First-principles data

Calculations on a 2D form of Bi<sub>2</sub>Se<sub>2</sub>Te (parallel-stacked bilayer, Se on top of Se) with PBE+D3(BJ) yield an electron affinity χ of 4.73 eV. Calculations on a 2D form of tungsten disulphide (2L, parallel, top-layer S over bottom-layer W) with r²SCAN+rVV10+SOC (remark: doubtful) yield an electron affinity χ of 4.13 eV. With PBE+D3(BJ), we obtain for a 2D form of indium(II) sulfide an electron affinity χ of 4.52 eV. Calculations on a 2D form of Bi<sub>2</sub>SSe<sub>2</sub> (parallel-stacked bilayer, Se on top of Se) with PBE+D3(BJ) yield an electron affinity χ of 4.99 eV.